Formula	Symmetry	Method	Energy of formation [eV/atom]
Ru6B8P	Cm	DFT (r2SCAN)	-0.27